Calculated properties

TASK predicts that the (100) surface of SrGaAlSe4 (P4/nbm, tetragonal) (11.5 Å film) has an electron affinity of 3.27 eV.
HSE06+D3 predicts that a sheet of TiS2 (P63mc) (3 layers) (remark: doubtful) has an electron affinity of 5.63 eV.
LDA gives an isolated sheet of Nb3TeCl7 (remark: doubtful) an electron affinity of 4.92 eV.
PBEsol predicts that the (100) surface of K2PtH4 (P4_2/mnm, tetragonal) (11.1 Å film) has an electron affinity of 1.74 eV.
HSE06 gives the (110) surface of magnesium sulfate (I4_1/amd, tetragonal) (11.6 Å film) an electron affinity of 2.08 eV.
HSE06+D3(BJ) predicts that a sheet of InGeS3 (C2/m) (1 layer) has an electron affinity of 4.40 eV.
vdW-DF2 gives the (010) surface of YO2 (C2/m) (9.3 Å film) an electron affinity of 2.31 eV.
HSE06 predicts that the (110) surface of magnesium acetylide (P4_2/mnm, tetragonal) (8.3 Å film) has an electron affinity of 3.19 eV.